Computed values

Compound & Space group & Theory & Remark & MgCdTe2–HgCdTe2 mixing energy (I-42d endmembers as reference) [meV atom⁻¹] \\
\hline
MgHgCd2Te4 & I-4 & GGA-PBE & doubtful: it includes the strain energy of another functional's geometry & 3.256 \\